First-principles data

| Compound | Space group | measured | Theory | Theoretical bandgap energy [eV] |
|---|---|---|---|---|
| wurtzite ZnSe | P63mc | band gap 2.8 eV (wurtzite, 300 K, direct) | GLLB-SC | 2.4 |